amorphous SnO2, reaction Sn-O + H2 → Sn-H + H-O of one molecule with one Sn-O bond, at one 1.93 Å bond picked for a low transition state and for a low product, with the attacked Sn bonded to 5 O, and the leaving O to 2 Sn at an angle of 128° to the bond, before the molecule comes / r2SCAN+rVV10 (remark: a learned potential made the glass) / attacked-Sn Bader charge: 2.50 e / Bader charge on the leaving O atom: -1.23 e